Computed values

Formula & Symmetry & System & Theory & DOS within ~0.4 eV of EF [states/eV per atom] \\
\hline
Nb3Mo & P4/mmm, No. 123 & neutral missing molybdenum atom, 32-atom supercell & DFT-PBEsol & 1.118 \\